crystal & space group & system & functional & remark & result & expt. \\
\hline
IrPtNiAl3 & P4mm & - & MACE-MPA-0 (machine-learned potential) & - & volume 13.4 Å³ per atom & - \\
GeO$_8$Si$_3$ & R$\bar{3}$, #148 & - & HISS+SOC & - & theoretical smallest direct gap 6.079 eV & - \\
Ba$_3$N$_2$OZn & P4/mmm, #123 & - & HSE06 & - & theoretical smallest direct gap 1.266 eV & - \\
cinnabar (mercury sulfide) & - & +1.5% uniaxial deformation along [0001], cell otherwise fixed & DD-r2SCANH & - & theoretical smallest direct gap 2.456 eV & unstrained HgS (α (cinnabar, hexagonal), P3121): band gap 2.0 eV \\
CaF$_6$Mn & R$\bar{3}$m, #166 & - & N12 & doubtful & hole mass (harmonic mean over directions) 4.896 m_e & - \\
BrCl$_2$HRb$_4$ & P2/m, #10 & - & PBEsol & doubtful & electron effective mass 0.90 electron masses & - \\
calcium metasilicate & Cmcm, #63 & - & r2SCAN & without LO-TO splitting & highest zone-center phonon 801 cm⁻¹ & - \\
Ag$_5$F$_8$Sc & C2/m, #12 & - & LDA & doubtful: it includes the strain energy of another functional's geometry & formation energy -1.81 eV per atom & - \\
LaMg$_3$ & P6$_3$/mmc, #194 & - & HSE06 & - & theoretical band gap 0.00 eV & LaMg3 (Fm-3m): band gap 0 eV (a metal, no gap) \\
RbKH$_2$Cl$_4$ & I422 & - & PBEsol & - & theoretical band gap 5.39 eV & - \\
hafnium ditelluride & P6$_3$mc, #186 & (0001) biaxial strain, ε = +1% & optB88-vdW & - & density of states within about 0.2 eV of the Fermi level 0.204 states/eV per atom; energy relative to the unstrained cell 1.844 meV/atom; mean in-plane stress, positive in tension 0.906 GPa & - \\
BaLa & P$\bar{3}$m1, #164 & - & HSE06 & doubtful & mean Fermi velocity 2.222 10⁵ m/s & - \\